{"formula": "silicon-I", "case": "tantalum interstitial, q = +2, spin state 2S = 3", "xc": "r²SCAN", "direction-independent on-site spring constant k of tantalum [eV/Å²]": 15.7}